DFT results

Calculations on a (101) slab of PdNa2H4 [#139] (12.3 Å film) with HISS yield an electron affinity (EA) of 2.06 eV. Calculations on a (100) slab of H2InPO5 [#2] (10.4 Å film) with WC yield an electron affinity (EA) of 4.97 eV. With DFT-PBEsol, we obtain for a (100) slab of Hg4CdSe2Te3 [#119] (4.5 Å film) an electron affinity (EA) of 4.06 eV. With hybrid DFT (HSE06), we obtain for a (100) slab of Mg2C3 [#12] (9.3 Å film) an electron affinity (EA) of 2.86 eV. With HISS, we obtain for a (010) slab of ordered In0.5Ga0.5S [#11] (5.5 Å film) an electron affinity (EA) of 3.18 eV. Calculations on a nanosheet of HgCa2I4 [#166] (2 layers) with r²SCAN+rVV10 yield an electron affinity (EA) of 2.81 eV. With DFT-PBEsol, we obtain for the (100) surface of Na2AgPO4 [I-42m] (4.8 Å film) an electron affinity (EA) of 2.41 eV. With hybrid DFT (HSE06), we obtain for a (11-20) slab of SrBaLi2Sb2 [#164] (12.1 Å film) an electron affinity (EA) of 2.30 eV. Calculations on a (11-20) slab of SnSc4C2Se [#187] (5.1 Å film) with DFT-PBEsol yield an electron affinity (EA) of 3.47 eV. With hybrid DFT (HSE06), we obtain for a (010) slab of alpha-RuP4 [#14] (4.7 Å film) an electron affinity (EA) of 4.79 eV. Calculations on a sheet of HfSSe [Cm] (2 layers) with vdW-DF3-opt2 yield an electron affinity (EA) of 5.27 eV. With MGGAC, we obtain for a nanosheet of Al2S2Se [#12] (1 layer) (remark: doubtful) an electron affinity (EA) of 3.04 eV.